{"compound": "Cu2HgGeS3Se", "space_group": "Cm", "system": "As substituting for Se, 1 in 4", "method": "GAM", "remark": "doubtful: it includes the strain energy of another functional's geometry", "substitution energy [eV]": 1.0}
{"compound": "intermetallic La3Zn8In3", "space_group": "C2/m", "system": "Cd substituting for In (8-fold site), 1 in 6", "method": "MACE-MPA-0 (machine-learned potential)", "substitution energy [eV]": 0.1}
{"compound": "beta-BiTaO4", "system": "Li substituting for Bi (site 2 of 2), 1 in 4", "method": "LDA", "remark": "doubtful: it includes the strain energy of another functional's geometry", "substitution energy [eV]": 1.8}
{"compound": "intermetallic Mg3Y3Ir2Zn", "space_group": "P31m", "system": "Zr substituting for Y, 1 in 9", "method": "r2SCAN+rVV10", "remark": "doubtful: it includes the strain energy of another functional's geometry", "substitution energy [eV]": 0.4}
{"compound": "intermetallic TiTaCo2Al4", "space_group": "Pmm2", "system": "Mo substituting for Ta, 1 in 4", "method": "BEEF-vdW", "substitution energy [eV]": -0.2}
{"compound": "MgCd4S3Se2", "space_group": "Cm", "system": "Li substituting for Cd (next to 4 Se), 1 in 12", "method": "r2SCAN+rVV10", "substitution energy [eV]": 0.1}
{"compound": "aluminum titanium carbide (Al4Ti3C6)", "space_group": "R-3m", "system": "Hf substituting for Ti (site 2 of 2), 1 in 12", "method": "HSE06", "substitution energy [eV]": -0.2}
{"compound": "zirconium tantalum carbide (ZrTaC2)", "space_group": "P3m1", "system": "Pb substituting for Ta (site 2 of 3), 1 in 9", "method": "HSE06", "substitution energy [eV]": 8.3}
{"compound": "ZrSnS2Se2", "space_group": "P-3m1", "system": "Hf substituting for Sn, 1 in 4", "method": "r2SCAN+D3(BJ)", "substitution energy [eV]": -3.3}
{"compound": "SrAgO2", "space_group": "P4/mmm", "system": "Au substituting for Ag, 1 in 8", "method": "rev-vdW-DF2", "substitution energy [eV]": -0.1}
{"compound": "GeSi11", "space_group": "P31m", "system": "Sb substituting for Si (site 5 of 5), 1 in 66", "method": "r²SCAN", "substitution energy [eV]": 1.0}
{"compound": "magnesium vanadium oxide (MgV2O4)", "space_group": "I41/amd", "system": "Ta substituting for Mg, 1 in 4", "method": "r2SCAN+D3(BJ)", "remark": "not the ground state; doubtful: the cell's symmetry or starting geometry may have kept it from a lower structure", "substitution energy [eV]": 2.6}